At the r2SCAN shifted to the HSE06 gap + spin-orbit coupling level, YBiOS2 (space group P4/nmm) shows a direct optical absorption onset E_onset at 10 μm⁻¹ of 1.34 eV and an α at 589 nm (direct transitions only) of 47 per μm.